Computed values

Compound	Space group	Case	Functional	Remark	Result
substitutional W on one Si site 4.4 Å below the Si-terminated (112) surface of tetragonal WSi2	-	-	rev-vdW-DF2	-	W height above the topmost atoms of the clean surface -3.83 Å; off-center displacement of W 0.59 Å; r(W–W) to the nearest neighbouring W atom 2.50 Å; nearest W–Si separation 2.64 Å; W Bader charge 0.26 e; greatest distance moved by a host atom 0.45 Å
an isolated pair of neutral P and Rh atoms	-	lowest electronic state found, classical scattering by the repulsive part of the potential, by centre-of-mass energy	scalar-relativistic Hartree-Fock	not checked against measurements	σMT(E = 100 eV) 3.64 Å²; σMT(E = 300 eV) 2.30 Å²; σMT(E = 1000 eV) 1.18 Å²; σMT(E = 3000 eV) 0.568 Å²
unpassivated β-Si3N4(0001)	-	reaction HfCl4 → HfCl3* + Cl* (dissociative adsorption), 1.50 nm² cell	r2SCAN+rVV10	this method missed its lab check on barriers; a higher saddle may lie on the way; other bonds change too; the saddle covers only a later part of the step	reaction barrier referenced to the starting point of the path 1.60 eV; transition-state energy relative to the separated reactants -3.64 eV; ΔE‡_rev 2.14 eV
splitting of CH3N(C)CHCN(C)CH3* into co-products CH3N(C)CHC* and CH3NC* on the (0001) face of cobalt	-	-	RPBE//rev-vdW-DF2	not checked against measurements	energy of reaction with all species adsorbed separately -0.32 eV
aqueous-phase scission of the Si-C linkage by HF in the SiF3-CH3 cluster representing a low-κ SiCOH dielectric	-	4 further explicit waters, etchant at 1 mol/L, associative path	PBE0-D3(BJ)/SMD//B3LYP-D4	this method missed its lab check	maximum Gibbs energy rise from the reactants or any minimum to a later transition state at 25 °C 141.3 kJ mol⁻¹; per-bond log10 TST rate (rate in s⁻¹) for 1 M etchant at T = 25 °C -12.0
Cr single atom + V_S(top) + V_S(bottom), nearest pair, in free-standing 1T-TiS2 monolayer	-	-	r2SCAN+rVV10	this method missed its lab check; includes a lasting relaxation of the sheet; the empty opening is metastable	penetration transition-state energy vs. free atom -1.59 eV; transition-state energy for passing through the sheet, relative to bulk Cr 2.16 eV; energy difference between the penetration transition state and an adatom on the pristine sheet, positive if the transition state is higher 1.68 eV
(501)[010] symmetric tilt grain boundary in θ-CuAl2	-	-	DFT (r2SCAN)	not checked against measurements	excess energy of the grain boundary per unit area 0.432 J m-2; ΔV/A -0.05 Å
gaseous Rh(acac)(C2H4)2	-	from the crystal with space group Pnma, 4 formula units per primitive cell	rev-vdW-DF2	-	permanent dipole moment 2.07 D; lowest harmonic vibrational frequency 44 cm⁻¹; mean r(Rh–O) 2.040 Å; mean r(Rh–C) 2.115 Å
the reaction acac* + N2H4* → Hacac* + NH2NH* on Ru(0001)	-	Hacac: acetylacetone (enol), acac: acetylacetonate	r2SCAN+rVV10//rev-vdW-DF2	the same calculation in rev-vdW-DF2 missed its lab check; close to its periodic image, so may depend on the cell's size; a lower minimum lies just before the saddle	activation energy relative to the separately adsorbed reactants 0.23 eV
amorphous indium gallium zinc oxide with an atomic ratio of In:Ga:Zn = 2:1:3	-	O atom (bonded to 2 In, 1 Ga and 1 Zn; 3.19 Å from the defect) at interstitial H (charge -1; as a hydroxyl; nearest metals Zn at 2.4 Å, Zn at 2.5 Å, In at 2.6 Å, In at 2.6 Å and In at 2.7 Å)	DFT (r2SCAN)	not checked against measurements; a learned potential made the glass; metals trap two of the electrons, and in HSE06 such forms are almost never as stable as charge +1; includes a lasting rearrangement of the glass; without the cell's charged background, about 0.2 eV higher per unit of positive charge; with the core hole its sign may differ	initial-state O 1s core-level shift (CLS) from the mean O binding energy in the defect-free film 0.26 eV; O 1s binding energy shift in the initial-state approximation, relative to the same atom without the defect 0.11 eV
fragmentation of adsorbed Ta(CH3)Br4 into TaBr4 and CH3 adspecies on Al-terminated Al3Ta(110)	-	-	optB88-vdW//rev-vdW-DF2	this method puts whole depositions too far uphill	energy of reaction with all species adsorbed separately -0.94 eV
orthorhombic TiSi(111) surface	Pnma	outer planes as cut: Ti/Ti/Si/Ti at depths of 0.0/0.3/0.5/0.7 Å, axes: 6.5 × 3.6 × 5.0 Å	optB88-vdW//rev-vdW-DF2	not checked against measurements	surface energy (at mid-range chemical potentials) 2.73 J m-2